Simulation summary

PBEsol run on ordered PbSe0.4Te0.6(010) surface (C2/m), 6.3 Å thin film finished: theoretical band gap = 1.0 eV
PBE+D3(BJ) run on Cd2RbCsBr6 (Fm-3m) finished: theoretical band gap = 0.8 eV
HSE06@PBE run on Si3H, 2D sheet, chlorine replacing the outermost hydrogen finished: theoretical band gap = 1.4 eV
HSE06 run on RuAsP (Pmn21) finished: theoretical band gap = 1.0 eV; vs experiment: RuAsP (phase not stated): optical gap 0.8 eV (298 K, approximate, sintered powder, diffuse reflectance)
PBE run on YGa3 (P63/mmc), (0001) surface, 9.0 Å film finished: theoretical band gap = 0.0 eV
HSE06 run on VHfO4(001) surface (P21), 5.0 Å thin film finished: theoretical band gap = 2.1 eV
HSE06@PBE run on T2-Al2MgC2 (P-3m1) finished: theoretical band gap = 2.5 eV
GW (G₀W₀@PBE) run on AlInO3 (R32) finished: theoretical band gap = 3.9 eV
rev-vdW-DF2 run on β-Sn3N4(0001) surface, 5.2 Å thin film finished: theoretical band gap = 0.0 eV; vs experiment: bulk Sn3N4 (γ, spinel, Fd-3m): band gap 1.55 eV
PBEsol run on Ru (Fm-3m), (110) surface, 5.3 Å film finished: theoretical band gap = 0.0 eV; vs experiment: bulk Ru (hexagonal, P63/mmc): band gap 0 eV (a metal, no gap)
PBE+D4 run on antifluorite Rb2S (Fm-3m) finished: theoretical band gap = 2.0 eV
HSE06 run on zinc-blende InP (F-43m) finished: theoretical band gap = 1.3 eV; vs experiment: band gap 1.41 eV
revPBE run on Ni2Ge (P63/mmc), (11-20) surface, 7.9 Å film finished: theoretical band gap = 0.0 eV
r2SCAN+rVV10 run on Zn2CdMgO4(010) surface (Amm2), 3.9 Å thin film finished: theoretical band gap = 0.0 eV
vdW-DF-cx run on VTaO5(010) surface (P21/m), 5.6 Å thin film finished: theoretical band gap = 2.0 eV
LDA run on Bi2Te3, 2D sheet finished: theoretical band gap = 0.8 eV